Relaxed structures from a DFT study of these cases:
- an O vacancy with added H near the interface of amorphous HfO2 on amorphous SiO2
- an O vacancy near the interface of amorphous HfO2 on amorphous SiO2

They can include metastable forms and reference structures, such as a clean host or a free molecule. Learned potentials proposed many of the starting structures, and made any amorphous part.

A periodic cell (HHf40O149Si35, charge -1), relaxed in r2SCAN:
225
Lattice="11 0 0 0 11 0 0 0 24.3671" pbc="T T T"
O 7.026 3.687 0.054
Si 7.964 2.355 0.188
Hf 8.044 7.339 0.157
Hf 3.348 10.771 0.228
O 1.25 3.22 0.582
O 0.851 8.701 0.66
O 6.99 1.243 0.9
Hf 4.332 7.588 0.907
O 9.284 2.782 1.076
O 1.657 0.251 1.24
Hf 10.593 4.561 1.153
O 6.251 7.986 1.206
O 9.029 8.693 1.404
Hf 10.812 10.427 1.448
O 8.717 5.786 1.463
Hf 7.232 10.085 1.472
O 3.957 0.896 1.905
O 3.521 9.292 1.864
O 8.955 0.126 1.988
Hf 2.17 2.053 2.152
O 0.632 5.825 2.283
O 3.414 6.678 2.441
O 4.1 3.357 2.537
O 0.108 1.278 2.808
Hf 5.603 1.953 2.783
O 7.357 2.967 2.983
O 0.161 9.129 3.038
O 5.832 10.812 2.962
Hf 9.22 1.85 3.132
O 9.794 4.085 3.226
Hf 7.89 4.938 3.186
Hf 1.582 7.599 3.186
O 7.501 9.114 3.279
Hf 9.29 8.257 3.412
O 1.415 3.376 3.462
Hf 3.719 10.432 3.528
O 5.967 5.434 3.603
Hf 3.987 5.077 3.667
O 2.485 0.953 3.983
O 8.312 6.623 4.282
O 8.191 0.561 4.397
Hf 0.355 4.954 4.358
O 10.889 7.088 4.404
O 2.792 8.695 4.382
O 2.16 5.964 4.562
O 5.278 1.7 4.7
Hf 6.678 10.055 4.867
Hf 1.138 1.942 5.155
O 10.024 2.29 5.169
O 4.688 10.128 5.238
O 3.774 3.813 5.261
O 9.196 9.082 5.302
O 6.159 8.113 5.418
O 7.66 4.38 5.458
O 4.484 6.203 5.525
Hf 6.567 6.173 5.705
O 0.31 0.125 5.807
O 1.223 3.882 5.857
O 10.151 5.307 6.05
Hf 9.245 0.266 6.101
Hf 4.105 8.276 6.068
Hf 9.871 7.34 6.24
Hf 4.373 2.25 6.45
Hf 9.114 3.583 6.596
Hf 2.758 5.103 6.582
O 7.256 10.65 6.71
O 2.35 1.661 6.785
O 8.071 6.813 7.038
O 0.453 8.105 7.133
O 8.423 1.788 7.159
O 2.771 9.377 7.223
O 3.313 6.891 7.513
Hf 0.911 10.2 7.494
O 4.811 0.605 7.619
O 5.948 2.861 7.639
O 5.128 8.717 7.84
O 9.726 10.197 7.797
O 3.546 3.779 7.883
O 0.006 3.075 8.041
O 1.24 5.579 7.954
O 5.9 5.766 8.014
Hf 6.771 0.967 8.21
O 8.803 4.244 8.51
Hf 1.735 7.473 8.662
Hf 1.536 1.925 8.812
O 2.234 0.05 8.89
Hf 7.827 6.053 8.912
Hf 4.017 10.211 8.857
Hf 10.89 4.704 9.196
O 9.822 6.551 9.212
Hf 5.082 4.003 9.267
Hf 4.962 7.339 9.27
O 0.493 9.06 9.523
O 6.211 10.454 9.542
O 8.441 1.236 9.647
Hf 10.032 10.935 9.624
H 3.448 1.904 9.654
O 3.244 8.41 9.679
O 6.987 7.612 9.787
O 3.897 5.754 9.93
O 5.959 2.23 10.138
O 6.857 4.688 10.188
O 1.429 3.691 10.318
O 1.139 6.365 10.414
O 0.268 1.255 10.506
Hf 7.986 3.021 10.541
O 9.136 9.34 10.657
Hf 10.482 7.763 10.808
O 9.851 3.793 10.897
Hf 7.118 9.379 10.937
O 4.066 3.731 11.182
O 5.177 8.409 11.226
O 3.976 10.71 11.157
Hf 2.638 5.163 11.411
Hf 4.315 1.775 11.488
Hf 0.296 2.746 11.834
O 9.038 6.705 11.85
Si 4.226 9.401 12.099
O 7.377 10.915 12.151
O 2.408 1.903 12.305
O 7.958 2.454 12.406
O 0.409 7.907 12.529
O 7.282 8.241 12.944
O 2.956 8.793 12.897
Si 7.104 1.221 13.043
O 5.536 1.637 13.006
O 1.041 4.348 13.006
O 3.437 6.027 13.011
Si 8.436 7.104 13.267
O 5.229 9.799 13.355
O 0.263 1.813 13.609
Si 1.82 1.432 13.762
O 1.993 10.88 13.992
O 7.744 5.907 14.109
Si 0.091 7.639 14.073
Si 6.176 8.719 14.091
O 9.651 4.18 14.261
Si 4.314 6.116 14.348
O 9.49 7.854 14.26
Si 2.354 9.367 14.3
Si 0.239 4.602 14.434
O 5.37 7.364 14.388
O 5.049 4.674 14.545
O 7.586 0.938 14.567
O 0.426 6.18 14.657
O 2.693 2.213 14.863
O 1.033 8.659 14.886
Si 8.397 4.803 15.105
O 7.054 9.415 15.262
O 3.443 9.305 15.495
O 7.204 3.844 15.678
O 3.481 6.343 15.74
Si 7.708 10.856 15.735
O 0.675 3.89 15.818
Si 5.585 3.937 15.891
O 4.917 2.478 16.165
Si 3.371 2.017 16.314
O 9.241 10.847 16.293
O 9.098 5.494 16.389
O 3.112 0.518 16.827
O 0.312 1.43 16.841
O 6.854 0.302 17.029
Si 3.387 9.946 16.976
Si 0.894 2.946 17.108
O 5.064 4.824 17.169
Si 4.22 6.222 17.183
O 2.501 2.924 17.345
O 5.353 7.349 17.436
Si 10.036 0.634 17.474
O 4.792 9.85 17.686
O 2.392 9.09 17.921
Si 8.948 5.721 17.973
O 9.162 1.787 18.242
Si 6.189 10.395 18.169
O 3.116 6.502 18.337
O 7.654 6.572 18.271
O 0.171 3.457 18.471
O 10.232 6.519 18.521
O 7.033 9.059 18.534
Si 6.46 7.543 18.601
O 10.434 10.583 18.644
O 8.72 4.319 18.733
Si 2.612 7.906 19.02
Si 9.695 3.09 19.062
O 5.982 0.284 19.479
O 1.224 7.638 19.737
Si 10.694 7.219 19.898
O 5.898 7.14 20.066
Si 9.903 10.188 20.133
O 3.652 8.402 20.173
O 9.864 8.575 20.23
O 8.419 10.758 20.407
Si 7.021 0.51 20.678
O 9.679 2.866 20.677
O 7.214 2.096 20.795
O 10.528 6.154 21.111
Si 4.708 7.562 21.085
O 10.885 10.864 21.227
Si 8.364 2.852 21.639
O 3.914 6.279 21.671
O 7.82 4.326 21.994
O 6.336 10.952 22.015
O 5.393 8.496 22.236
O 0.967 1.846 22.631
O 5.206 4.233 22.62
Si 0.411 0.305 22.689
Si 10.68 6.55 22.685
O 1.034 7.496 22.683
O 2.596 4.091 22.77
Si 3.871 5.135 22.849
O 8.539 2.04 23.044
Si 6.149 9.713 23.006
O 1.709 10.256 22.991
Si 6.688 4.632 23.131
O 9.424 7.409 23.148
Si 2.003 2.762 23.514
O 6.772 6.164 23.538
Si 1.596 8.667 23.616
O 10.787 5.286 23.701
O 7.521 9.314 23.763
O 3.203 8.611 23.853
O 10.424 10.999 23.899
O 3.165 1.738 23.984
O 3.934 5.915 24.25
O 5.304 10.252 24.296

A periodic cell (HHf40O149Si35, net moment 1 μB), relaxed in r2SCAN:
225
Lattice="11 0 0 0 11 0 0 0 24.3671" pbc="T T T"
O 7.043 3.666 0.064
Si 8.014 2.358 0.18
Hf 8.091 7.355 0.184
Hf 3.375 10.767 0.204
O 1.255 3.252 0.545
O 0.924 8.701 0.722
O 7.06 1.241 0.931
Hf 4.387 7.596 0.878
O 9.336 2.769 1.069
Hf 10.62 4.581 1.13
O 6.296 8.022 1.238
O 1.701 0.291 1.276
O 8.754 5.747 1.405
O 9.059 8.69 1.456
Hf 7.287 10.064 1.498
Hf 10.872 10.457 1.459
O 4.039 0.919 1.84
O 3.557 9.312 1.823
O 9.03 0.123 2.053
Hf 2.299 2.132 2.053
O 0.681 5.85 2.237
O 3.451 6.711 2.421
O 4.179 3.387 2.509
Hf 5.691 1.963 2.679
O 0.16 1.379 2.905
O 7.392 3.052 2.93
O 5.864 10.826 2.936
Hf 9.237 1.9 3.116
Hf 7.926 5.011 3.142
Hf 1.597 7.635 3.113
O 0.239 9.244 3.095
O 9.824 4.122 3.222
O 7.53 9.161 3.344
O 1.528 3.466 3.382
O 5.991 5.557 3.527
Hf 9.383 8.443 3.545
Hf 3.751 10.462 3.47
Hf 4.029 5.121 3.631
O 2.575 1.03 3.893
Hf 0.403 5.008 4.302
O 8.34 6.69 4.33
O 8.16 0.662 4.408
O 10.97 7.103 4.352
O 2.817 8.734 4.35
O 5.42 1.721 4.63
O 2.231 5.977 4.565
Hf 6.693 10.154 4.878
Hf 1.132 1.994 4.956
O 9.986 2.327 5.186
O 4.694 10.211 5.21
O 3.909 3.91 5.303
O 7.562 4.41 5.377
O 4.519 6.295 5.529
O 6.17 8.222 5.464
O 9.202 9.253 5.473
Hf 6.582 6.272 5.595
O 0.313 0.184 5.681
O 1.279 3.883 5.804
O 10.148 5.244 5.978
Hf 4.12 8.358 6.043
Hf 9.213 0.395 6.116
Hf 9.8 7.292 6.121
Hf 4.486 2.247 6.295
O 2.464 1.7 6.542
Hf 8.978 3.639 6.496
Hf 2.756 5.164 6.53
O 7.282 10.682 6.776
O 8.019 6.732 7.045
O 0.419 8.127 7.113
O 2.812 9.62 7.094
O 8.336 1.864 7.194
Hf 0.915 10.12 7.211
O 3.144 7.001 7.439
O 4.755 0.653 7.625
O 5.911 2.904 7.628
O 5.01 8.805 7.881
O 10.046 10.688 7.906
O 3.421 3.688 7.951
O 1.21 5.495 7.968
O 0.111 2.885 8.094
O 5.772 5.765 8.129
Hf 6.715 0.97 8.274
O 8.843 4.238 8.44
Hf 1.933 2.256 8.465
O 1.796 0.251 8.717
Hf 1.579 7.392 8.733
Hf 3.825 10.321 8.832
Hf 7.77 6.034 8.933
Hf 10.835 4.593 9.192
Hf 5.099 4.036 9.263
O 9.761 6.448 9.301
Hf 4.843 7.377 9.261
H 3.514 1.589 9.608
O 3.064 8.486 9.588
O 0.314 8.941 9.629
O 6.023 10.461 9.611
O 8.374 1.07 9.702
O 6.88 7.599 9.788
O 3.774 5.783 9.935
Hf 9.978 10.7 9.864
O 5.942 2.207 10.104
O 6.901 4.607 10.178
O 1.453 3.567 10.271
O 1.04 6.255 10.464
Hf 7.996 2.907 10.554
O 8.954 9.184 10.718
O 0.022 0.923 10.899
O 9.868 3.667 10.855
Hf 10.365 7.606 10.919
Hf 6.932 9.346 10.997
O 4.029 3.666 11.089
O 5.005 8.349 11.215
O 3.798 10.663 11.176
Hf 2.58 5.088 11.442
Hf 4.296 1.713 11.47
Hf 0.327 2.614 11.822
O 8.944 6.59 11.961
Si 4.085 9.356 12.112
O 7.376 10.877 12.172
O 2.408 1.887 12.326
O 7.907 2.429 12.42
O 0.345 7.871 12.582
O 0.979 4.346 12.947
O 5.5 1.577 12.978
O 3.413 5.931 13.03
O 7.196 8.189 12.972
O 2.868 8.737 12.965
Si 7.076 1.182 13.056
O 5.178 9.764 13.288
Si 8.352 7.069 13.36
O 0.296 1.875 13.682
Si 1.833 1.43 13.81
O 1.945 10.865 14.01
Si 0.027 7.617 14.131
Si 6.091 8.701 14.107
O 9.592 4.169 14.25
O 7.668 5.906 14.243
O 9.424 7.848 14.308
Si 0.189 4.568 14.395
Si 4.266 6.067 14.385
O 5.272 7.359 14.402
Si 2.283 9.354 14.361
O 7.539 0.932 14.582
O 5.038 4.648 14.604
O 0.372 6.145 14.659
O 2.758 2.185 14.875
O 0.961 8.647 14.944
Si 8.377 4.767 15.165
O 6.967 9.424 15.26
O 3.396 9.313 15.533
O 7.19 3.812 15.751
O 0.668 3.858 15.764
O 3.433 6.303 15.774
Si 7.656 10.849 15.754
Si 5.573 3.927 15.963
O 4.911 2.469 16.251
O 9.189 10.837 16.31
Si 3.362 2.015 16.363
O 9.141 5.418 16.429
O 0.271 1.432 16.827
O 3.075 0.522 16.879
O 6.802 0.31 17.037
Si 3.354 9.952 17.022
Si 0.855 2.95 17.082
O 5.047 4.829 17.224
Si 4.191 6.219 17.215
O 2.458 2.934 17.347
O 5.32 7.361 17.43
Si 9.998 0.643 17.474
O 4.758 9.855 17.73
Si 8.943 5.721 17.995
O 2.362 9.091 17.96
O 9.125 1.804 18.236
O 7.645 6.596 18.196
Si 6.16 10.406 18.193
O 0.122 3.485 18.43
O 3.1 6.509 18.376
O 10.222 6.533 18.534
O 7.017 9.071 18.53
Si 6.45 7.551 18.575
O 10.422 10.607 18.648
O 8.685 4.347 18.798
Si 9.666 3.103 19.059
Si 2.604 7.914 19.06
O 5.978 0.301 19.502
O 1.219 7.656 19.784
Si 10.685 7.237 19.906
O 5.912 7.14 20.048
Si 9.901 10.201 20.136
O 3.663 8.413 20.197
O 9.845 8.589 20.23
O 8.428 10.79 20.416
Si 7.028 0.537 20.689
O 9.69 2.861 20.673
O 7.212 2.124 20.814
O 10.521 6.171 21.117
Si 4.739 7.572 21.083
O 10.899 10.846 21.239
Si 8.382 2.868 21.642
O 3.948 6.29 21.676
O 7.857 4.344 22.027
O 6.363 10.97 22.033
O 5.447 8.493 22.236
O 0.999 1.84 22.61
O 5.238 4.243 22.635
Si 0.427 0.305 22.689
O 2.622 4.101 22.739
Si 10.689 6.558 22.683
O 1.042 7.505 22.712
Si 3.9 5.143 22.843
O 8.573 2.04 23.04
Si 6.19 9.719 23.007
O 1.724 10.257 23.024
Si 6.715 4.643 23.157
O 9.449 7.431 23.164
Si 2.009 2.788 23.483
O 6.789 6.168 23.601
Si 1.624 8.66 23.642
O 10.806 5.283 23.677
O 3.235 8.606 23.835
O 7.557 9.332 23.783
O 10.457 0.012 23.918
O 3.158 1.789 24.044
O 3.948 5.915 24.253
O 5.321 10.255 24.284

A periodic cell (HHf40O149Si35, net moment 1 μB), relaxed in r2SCAN:
225
Lattice="11 0 0 0 11 0 0 0 24.3671" pbc="T T T"
O 7.075 3.709 0.082
Si 8.027 2.391 0.198
Hf 8.055 7.379 0.191
Hf 3.366 10.797 0.204
O 1.24 3.29 0.561
O 0.922 8.731 0.725
O 7.038 1.289 0.931
Hf 4.369 7.617 0.874
O 9.339 2.8 1.103
Hf 10.599 4.611 1.157
O 6.274 8.06 1.237
O 1.687 0.33 1.275
O 8.728 5.835 1.499
O 9.041 8.73 1.456
Hf 7.268 10.118 1.494
Hf 10.861 10.493 1.472
O 3.552 9.346 1.811
O 4.026 0.951 1.853
O 9.001 0.167 2.009
Hf 2.289 2.155 2.066
O 0.678 5.862 2.267
O 3.435 6.739 2.422
O 4.159 3.426 2.532
Hf 5.674 2.003 2.69
O 5.846 10.856 2.935
O 0.124 1.298 2.956
O 7.378 3.079 2.975
Hf 9.232 1.914 3.145
Hf 1.58 7.656 3.13
O 0.199 9.218 3.072
O 9.81 4.148 3.239
Hf 7.912 5.034 3.242
O 1.461 3.433 3.395
O 7.523 9.201 3.356
Hf 9.325 8.389 3.468
Hf 3.735 10.487 3.467
O 5.987 5.59 3.626
Hf 4.028 5.172 3.652
O 2.542 1.028 3.894
Hf 0.405 4.972 4.32
O 2.811 8.749 4.334
O 8.199 0.636 4.397
O 8.356 6.748 4.353
O 10.909 7.116 4.351
O 5.42 1.742 4.636
O 2.186 5.996 4.562
Hf 6.638 10.186 4.886
Hf 1.119 1.926 5.027
O 10.002 2.355 5.187
O 4.64 10.267 5.233
O 3.932 3.957 5.314
O 7.632 4.506 5.445
O 9.324 9.173 5.409
O 4.438 6.37 5.522
O 6.118 8.254 5.505
Hf 6.505 6.304 5.732
O 1.306 3.863 5.812
O 0.295 0.225 5.988
O 10.205 5.293 6.013
Hf 9.21 0.384 6.125
Hf 4.034 8.437 6.082
Hf 9.845 7.29 6.178
Hf 4.506 2.287 6.317
O 2.52 1.718 6.547
Hf 2.763 5.192 6.543
Hf 9.043 3.679 6.581
O 7.28 10.733 6.696
O 8.064 6.883 7.046
O 8.311 1.91 7.088
O 0.424 7.995 7.147
O 2.609 9.626 7.09
O 3.193 7.025 7.492
O 5.911 3.042 7.582
Hf 0.683 10.022 7.588
O 4.842 0.709 7.7
O 3.411 3.723 7.93
O 4.944 8.975 7.92
O 0.004 2.982 8.035
O 1.245 5.453 7.993
O 5.825 5.898 7.965
O 9.782 10.664 8.075
Hf 6.806 1.1 8.257
Hf 1.852 2.334 8.41
O 8.787 4.351 8.492
Hf 3.656 10.435 8.746
O 1.707 0.34 8.763
Hf 1.627 7.325 8.81
Hf 7.772 6.21 8.933
Hf 5.081 4.095 9.227
Hf 4.785 7.452 9.239
Hf 10.807 4.645 9.251
O 9.786 6.531 9.266
O 7.197 10.48 9.425
H 3.418 1.618 9.538
O 0.399 8.866 9.506
O 8.39 1.696 9.593
O 3.046 8.568 9.616
O 6.815 7.728 9.758
O 3.746 5.803 9.881
O 5.941 2.319 10.047
Hf 9.258 10.904 10
O 1.441 3.488 10.218
O 6.787 4.848 10.176
O 1.039 6.197 10.496
O 4.747 10.714 10.568
Hf 7.971 3.26 10.666
O 10.708 0.857 10.894
O 9.928 3.739 10.925
Hf 10.397 7.73 10.917
O 8.916 9.091 10.858
O 4.018 3.628 11.028
Hf 6.771 9.398 11.051
O 4.935 8.205 11.222
Hf 4.383 1.636 11.345
Hf 2.586 5.016 11.433
Hf 0.348 2.466 11.754
O 9.094 6.494 11.934
O 7.651 0.04 11.962
Si 4.012 9.252 12.124
O 2.454 1.63 12.199
O 7.845 2.6 12.486
O 0.423 8.001 12.566
O 5.552 1.464 12.883
O 1.049 4.208 12.896
O 7.308 8.126 12.896
Si 7.156 1.216 12.972
O 3.455 5.844 12.985
O 5.387 9.699 13.079
O 3.086 8.477 13.248
Si 8.46 7.008 13.302
O 0.379 1.731 13.612
Si 1.912 1.265 13.73
Si 6.195 8.626 14.019
O 2.03 10.711 14.025
Si 0.108 7.604 14.092
O 9.636 4.121 14.226
O 7.734 5.864 14.183
Si 0.239 4.51 14.315
Si 4.311 6.051 14.328
O 5.356 7.312 14.337
O 9.501 7.793 14.28
O 7.6 0.855 14.482
O 0.452 6.091 14.495
Si 2.382 9.229 14.499
O 5.085 4.639 14.571
O 2.819 2.072 14.787
O 1.029 8.538 15.034
Si 8.425 4.74 15.133
O 7.04 9.354 15.186
O 0.696 3.827 15.703
O 7.228 3.803 15.737
O 3.482 6.322 15.715
O 3.472 9.284 15.692
Si 7.648 10.807 15.686
Si 5.61 3.94 15.941
O 4.925 2.495 16.223
Si 3.387 2.002 16.302
O 9.138 10.83 16.345
O 9.171 5.418 16.4
O 0.251 1.418 16.797
O 6.662 0.257 16.877
O 3.131 0.536 16.907
Si 0.858 2.931 17.029
Si 3.363 9.974 17.148
O 5.092 4.872 17.186
Si 4.241 6.268 17.156
O 2.463 2.926 17.264
O 5.372 7.413 17.358
Si 9.988 0.639 17.473
Si 8.951 5.722 17.965
O 2.308 9.143 18.049
O 4.707 9.865 17.975
O 7.659 6.606 18.179
Si 6.173 10.431 18.161
O 9.124 1.796 18.252
O 3.16 6.569 18.324
O 0.129 3.476 18.381
O 10.223 6.524 18.537
Si 6.481 7.597 18.526
O 7.071 9.112 18.462
O 10.442 10.614 18.645
O 8.691 4.345 18.767
Si 9.681 3.111 19.042
Si 2.608 7.914 19.079
O 6.13 0.411 19.414
O 1.247 7.539 19.797
Si 10.694 7.213 19.911
O 5.919 7.221 20.002
Si 9.951 10.207 20.14
O 3.632 8.411 20.247
O 9.909 8.597 20.23
O 8.487 10.791 20.464
Si 7.092 0.56 20.676
O 9.72 2.902 20.666
O 7.259 2.142 20.856
O 10.482 6.176 21.142
Si 4.756 7.585 21.075
O 10.953 10.866 21.233
Si 8.427 2.903 21.657
O 4.008 6.272 21.66
O 7.877 4.373 22.036
O 6.35 10.952 21.963
O 5.457 8.486 22.252
O 0.999 1.871 22.627
Si 0.44 0.331 22.695
O 2.624 4.128 22.749
O 5.25 4.231 22.662
Si 10.656 6.595 22.699
O 1.013 7.537 22.717
Si 3.919 5.149 22.844
Si 6.183 9.743 22.989
O 1.74 10.288 23.036
O 8.619 2.086 23.066
Si 6.728 4.656 23.162
O 9.42 7.475 23.178
Si 2.002 2.824 23.501
O 6.785 6.184 23.599
Si 1.617 8.685 23.644
O 10.761 5.331 23.713
O 3.229 8.618 23.83
O 7.541 9.371 23.794
O 10.463 0.023 23.916
O 3.151 1.83 24.071
O 3.957 5.933 24.249
O 5.307 10.314 24.247

A periodic cell (HHf40O149Si35, charge +3), relaxed in r2SCAN:
225
Lattice="11 0 0 0 11 0 0 0 24.3671" pbc="T T T"
O 7.041 3.662 0.093
Hf 8.035 7.35 0.138
Si 8.01 2.356 0.191
Hf 3.342 10.783 0.195
O 1.229 3.298 0.549
Hf 4.362 7.604 0.829
O 0.953 8.692 0.822
O 7.03 1.26 0.972
O 9.321 2.758 1.117
Hf 10.595 4.582 1.136
O 6.257 8.036 1.241
O 1.68 0.368 1.316
O 8.721 5.795 1.466
O 8.996 8.672 1.467
Hf 7.229 10.055 1.483
Hf 10.862 10.514 1.527
O 4.053 0.936 1.82
O 3.514 9.334 1.817
Hf 2.383 2.212 1.984
O 8.963 0.103 2.059
O 0.66 5.847 2.283
O 3.416 6.735 2.4
O 4.168 3.426 2.503
Hf 5.684 1.968 2.637
O 7.345 3.08 2.986
Hf 1.527 7.662 3.046
O 5.8 10.81 2.953
O 0.022 1.148 3.107
Hf 9.166 1.871 3.148
O 0.158 9.211 3.113
Hf 7.919 5.018 3.171
O 1.388 3.373 3.35
O 9.785 4.131 3.254
O 7.468 9.177 3.381
Hf 3.712 10.475 3.447
Hf 9.278 8.396 3.456
Hf 4.04 5.194 3.582
O 5.993 5.604 3.594
O 2.546 1.04 3.819
Hf 0.39 4.935 4.316
O 8.318 6.734 4.344
O 10.888 7.096 4.349
O 2.788 8.713 4.347
O 8.12 0.631 4.447
O 5.433 1.688 4.607
O 2.185 5.92 4.558
Hf 1.071 1.847 4.918
Hf 6.577 10.195 4.877
O 9.93 2.328 5.192
O 4.005 3.942 5.288
O 4.557 10.29 5.297
O 9.244 9.192 5.437
O 7.582 4.483 5.48
O 4.427 6.371 5.462
O 6.052 8.271 5.529
Hf 6.508 6.293 5.635
O 1.336 3.754 5.823
O 10.19 5.263 6.025
Hf 4.004 8.415 6.037
Hf 9.156 0.361 6.141
Hf 9.809 7.282 6.138
O 0.238 0.273 6.151
Hf 4.492 2.269 6.221
O 2.562 1.628 6.421
Hf 2.81 5.177 6.457
Hf 9.023 3.639 6.56
O 7.152 10.764 6.745
O 8.025 6.862 7.012
O 8.332 1.876 7.186
O 0.283 8.092 7.173
O 2.448 9.435 7.302
O 3.277 6.963 7.494
O 5.873 2.895 7.618
Hf 0.534 10.093 7.79
O 10.884 3.019 7.932
O 3.394 3.673 7.905
O 1.25 5.483 7.854
O 4.621 0.714 7.987
O 5.811 5.829 7.976
O 4.889 8.982 7.974
Hf 1.724 2.422 8.134
O 9.643 10.706 8.235
Hf 6.793 1.061 8.267
O 8.798 4.32 8.541
Hf 1.62 7.354 8.639
O 1.799 0.491 8.81
H 4.615 1.363 8.777
Hf 7.763 6.111 8.839
Hf 3.48 10.157 8.863
Hf 10.852 4.702 9.152
O 9.794 6.539 9.21
Hf 4.846 7.366 9.204
Hf 4.976 4.051 9.288
O 0.488 8.897 9.557
O 6.971 10.481 9.599
O 8.108 1.777 9.738
O 3.056 8.367 9.723
O 6.886 7.604 9.779
O 5.242 2.054 9.925
O 3.843 5.736 9.918
O 1.505 3.437 10.048
Hf 9.138 0.035 10.182
O 6.736 4.684 10.163
O 1.072 6.183 10.344
Hf 8.178 3.429 10.748
O 9.031 9.092 10.822
O 10.648 0.967 10.899
O 10.084 3.888 10.915
Hf 10.467 7.643 10.885
O 4.006 10.708 11.011
O 5.043 8.331 11.126
Hf 7.001 9.198 11.108
O 3.947 3.702 11.288
Hf 2.578 5.179 11.534
Hf 4.278 1.761 11.673
Hf 0.458 2.546 11.689
O 9.044 6.497 11.879
O 7.8 0.024 11.994
Si 4.217 9.412 12.021
O 2.324 1.589 12.295
O 7.937 2.611 12.475
O 0.568 7.662 12.506
O 5.682 1.475 12.923
O 1.121 4.275 12.861
O 2.979 9.009 12.92
Si 7.298 1.217 13
O 3.431 6.093 13.028
O 7.383 8.14 12.984
O 5.51 9.757 13.027
Si 8.52 6.974 13.318
O 0.261 1.988 13.617
Si 1.705 1.328 13.844
Si 0.233 7.433 14.069
Si 6.253 8.698 14.075
O 1.544 10.781 14.136
O 9.643 4.142 14.185
O 7.754 5.873 14.198
O 9.636 7.732 14.213
Si 0.26 4.406 14.339
O 5.324 7.441 14.334
Si 4.321 6.144 14.382
Si 2.304 9.396 14.365
O 7.725 0.881 14.506
O 5.079 4.711 14.534
O 0.523 5.967 14.611
O 2.795 2.006 14.799
O 1.189 8.399 14.914
Si 8.447 4.731 15.141
O 7.088 9.436 15.221
O 3.491 9.504 15.442
O 0.683 3.708 15.72
O 7.226 3.792 15.673
Si 7.791 10.853 15.74
O 3.52 6.379 15.771
Si 5.613 3.941 15.887
O 4.945 2.477 16.096
Si 3.419 1.998 16.316
O 9.304 10.81 16.318
O 9.196 5.38 16.408
O 0.385 1.359 16.879
O 6.896 0.324 16.985
O 3.175 0.557 16.97
Si 3.451 9.981 17.004
Si 0.922 2.899 17.097
O 5.088 4.807 17.163
Si 4.264 6.216 17.22
O 2.535 2.97 17.258
O 5.411 7.33 17.441
Si 10.094 0.594 17.518
O 4.883 9.819 17.629
O 2.467 9.06 17.885
Si 9.011 5.688 17.984
Si 6.259 10.398 18.138
O 7.721 6.567 18.214
O 9.214 1.76 18.258
O 0.199 3.447 18.441
O 3.166 6.488 18.373
O 10.295 6.495 18.522
O 7.123 9.067 18.478
Si 6.544 7.551 18.579
O 10.478 10.551 18.693
O 8.755 4.307 18.774
Si 2.662 7.906 19.026
Si 9.735 3.073 19.072
O 6.032 0.285 19.445
O 1.267 7.674 19.748
Si 10.744 7.216 19.889
O 5.995 7.19 20.065
O 3.712 8.413 20.169
Si 9.915 10.153 20.167
O 9.879 8.542 20.254
O 8.439 10.741 20.432
Si 7.046 0.511 20.663
O 9.716 2.857 20.695
O 7.24 2.095 20.814
O 10.587 6.152 21.114
Si 4.776 7.57 21.063
O 10.874 10.815 21.301
Si 8.394 2.853 21.642
O 3.989 6.276 21.646
O 7.842 4.319 22.043
O 6.336 10.954 21.997
O 5.427 8.468 22.28
O 0.966 1.841 22.646
Si 0.381 0.311 22.736
O 2.589 4.122 22.721
O 5.21 4.206 22.667
Si 10.661 6.56 22.675
Si 3.889 5.143 22.817
O 0.993 7.527 22.774
Si 6.161 9.728 22.992
O 8.577 2.035 23.063
O 9.394 7.413 23.132
O 1.683 10.274 23.106
Si 6.692 4.609 23.161
Si 1.97 2.824 23.473
O 6.749 6.135 23.621
O 10.753 5.303 23.709
Si 1.592 8.668 23.697
O 3.21 8.63 23.835
O 7.523 9.344 23.798
O 10.429 0.02 23.987
O 3.12 1.855 24.108
O 3.916 5.924 24.233
O 5.293 10.284 24.275
